Calculated properties

| Compound | System | Theory | Remark | Isotropic HFCC of ⁶⁷Zn [MHz] | ⁶⁷Zn hyperfine principal value (smallest in magnitude) [MHz] | Intermediate-magnitude principal component of the zinc-67 hyperfine interaction [MHz] | Largest-magnitude principal component of the zinc-67 hyperfine interaction [MHz] |
|---|---|---|---|---|---|---|---|
| a-InGaZnO4 obtained at a quenching rate of 3 K ps⁻¹ | Zn atom (neighbours O at 1.88, 1.96 and 1.97 Å; nearest metal Zn at 2.87 Å; 2.32 Å from the defect) at an O vacancy with one H 4.1 Å away (charge 0; as H on metal; the missing O was bonded to 1 In, 1 Ga and 1 Zn; the metals nearest to the vacant site are In at 2.2 Å, Zn at 2.3 Å, In at 2.5 Å, Zn at 2.5 Å and Zn at 3.2 Å) | LAK on r2SCAN geometries | not checked against measurements; a learned potential made the glass; the structure isn't a minimum in HSE06; it may ionize in a larger cell; the isotropic part lacks core polarization; this form is never the stable one in HSE06 | 37.8 | 35.0 | 35.2 | 43.1 |